Computed values

Crystal & System & Method & Remark & Phononic thermal conductivity at 300 K with 1 × 10¹⁷ defects per cubic centimeter [W/mK] & Phononic thermal conductivity at 300 K with 1 × 10¹⁸ defects per cubic centimeter [W/mK] & Lattice thermal conductivity at 300 K for a defect concentration of 1 × 10¹⁹ cm⁻³ [W/mK] & 300 K lattice thermal conductivity at a defect density of 1E20 cm-3 [W/mK] \\
\hline
β-SiC & interstitial As (As$_{\mathrm{i}}$), charge state +5, free-carrier scattering neglected & HSE06 (partly with r2SCAN force constants) + T-matrix and Boltzmann transport & the same calculation in r2SCAN missed its lab check on dopants that give free carriers; the defect's scattering is probably a little low; may not be converged in the phonon mesh & 539 & 517 & 396 & 195 \\